Calculations on a 2D slab of ordered In<sub>0.25</sub>Ga<sub>0.75</sub>Te<sub>0.25</sub>Se<sub>0.75</sub> in Cm (1 layer) with HISS (remark: doubtful) yield a valence band maximum below the vacuum level of 6.05 eV.